Crystal & System & Functional & Remark & -1/-2 CTL referenced to the 4H-SiC VBM [eV] \\
\hline
a regular C-C bond with added 2 H near the interface of SiO2 on the polar faces of 4H-SiC (model 4) & 1.1 Å into the 4H-SiC from interface 1, the Si face, (0001), of 4H-SiC against SiO2 & DFT-HSE06 & one site in one model; a metastable level; this method missed its lab check & 2.58 \\